Simulation summary

Calculations on Ag$_4$In (I4/m) with DFT (LDA) yield a calculated band gap of 0.00 eV.

With DFT (r2SCAN), we obtain for the Se$_{\mathrm{N}}$ defect in HfN (P6$_3$/mmc) (1 in 24) (remark: doubtful) a substitution energy of 4.91 eV.

With DFT (LDA), we obtain for Cu substituting for Co in MnCo2Al (Fm-3m) (6.25% Cu) a density of states within about 0.4 eV of the Fermi level of 0.690 states/eV per atom, a spin polarisation near the Fermi level of 53.28 %, a net spin moment of the cell of 32.87 μB and a largest spin moment on one atom of 2.582 μB.

Calculations on Ga$_4$N$_2$PAs (Cm) with DFT (LDA) yield a density of states within about 0.4 eV of the Fermi level of 0.101 states/eV per atom.

Calculations on the (100) facet of ordered ZrIn$_{0.5}$Al$_{0.5}$ (I$\bar{4}$m2) (10.4 Å film) with DFT (r2SCAN) yield a density of states within about 0.2 eV of the Fermi level of 0.786 states/eV per atom.

Calculations on the (110) facet of RuIrO$_4$ (I4$_1$md) (4.5 Å film) with PBEsol+DMFT yield a largest lasting moment of a d shell in the paramagnet of 0.458 μB, a largest instantaneous moment of a d shell of 1.606 μB and a mass enhancement of the quasiparticles of 1.227.

With optB88-vdW, we obtain for the Hf$_{\mathrm{Y}}$ defect in YNiAl$_5$ (P4/mmm) (1 in 4) a density of states within about 0.4 eV of the Fermi level of 0.326 states/eV per atom.

With MACE-MPA-0 (machine-learned potential), we obtain for the (100) facet of Co$_2$NiCu (I$\bar{4}$m2) (7.0 Å film) a surface energy of 2.13 J/m².

With DFT (LDA), we obtain for Mn$_2$Ge (I4/mmm) a net magnetic moment of 1.01 μB per atom.

With PET-OMat-S (machine-learned potential), we obtain for Zr$_2$Ta$_2$MoC$_5$ (Imm2) a formation energy of -0.62 eV per atom.

Calculations on SrZrSe$_3$ (Pnma) with hybrid DFT (HSE06) yield a calculated smallest direct gap of 0.813 eV.

Calculations on ZnGa$_2$Po$_3$Te (Cm) with DFT-PBEsol yield a density of 7.212 g/cm³, a mean distance to the nearest neighbour of 2.684 Å, a lattice constant a of 8.579 Å, a lattice constant b of 8.489 Å, a lattice constant c of 7.404 Å and a β of the conventional cell of 125.0 °.

With HISS+SOC, we obtain for the (010) surface of Cd2HgO3 (Imm2) (5.4 Å film) (remark: doubtful: it includes the strain energy of another functional's geometry) a surface energy of 0.85 J/m².

With DFT-PBEsol, we obtain for BiIn$_3$Se$_6$ (P2$_1$/m) a transverse speed of sound in a polycrystal of 1.516 km/s and an elastic Debye temperature of 168.1 K.

With DFT-PBEsol, we obtain for the (11$\bar{2}$0) facet of InBiTe$_2$ (R$\bar{3}$m) (6.7 Å film) a work function of 4.15 eV.

Calculations on the neutral P$_{\mathrm{Se}}$ defect in La$_3$PSe$_2$ (Immm) (30-atom cell) with TASK yield a density of states within about 0.4 eV of the Fermi level of 0.395 states/eV per atom.

Calculations on the neutral V$_{\mathrm{Pt}}$ defect (site 1 of 5) in Pt$_5$Ni$_3$Si$_8$ (Pm) (32-atom cell) with hybrid DFT (HSE06) yield a density of states within about 0.4 eV of the Fermi level of 0.192 states/eV per atom.

With DFT (r2SCAN), we obtain for the neutral Nb$_{\mathrm{Ta}}$ defect in Ta$_2$Nb$_4$Si$_5$ (C2/c) (44-atom cell, from the pure elements) a formation energy of -0.15 eV.

With DFT-PBEsol, we obtain for the Nb$_{\mathrm{Ta}}$ defect (site 1 of 2) in HfTa$_2$MoC$_3$ (R3m) (1 in 8) a substitution energy of 0.17 eV.

With r²SCAN+D3(BJ), we obtain for the (11-20) surface of InGaNAs (R3m) (5.6 Å film) an ionization potential of 5.03 eV.

Calculations on the (110) facet of Nb$_3$Ru$_4$Al (P4/mmm) (8.7 Å film) with DFT-PBEsol yield a work function of 4.49 eV.

Calculations on BaGa2Ge2 (Cmcm) with DFT-PBEsol yield a density of states within about 0.2 eV of the Fermi level of 0.171 states/eV per atom, a shear modulus (Hill average) of 30.53 GPa, a Young's modulus (Hill average) of 76.95 GPa, a Poisson's ratio (Hill average) of 0.260, a longitudinal speed of sound in a polycrystal of 3.978 km/s and a transverse speed of sound in a polycrystal of 2.264 km/s.

With DFT (r2SCAN), we obtain for the (110) facet of Nb$_5$Ir$_4$Pd (P4/mmm) (8.0 Å film) a work function of 4.27 eV.

Calculations on the (11-20) surface of Sc2SiSe (R-3m) (11.3 Å film) with DFT-PBEsol yield a surface energy of 1.41 J/m².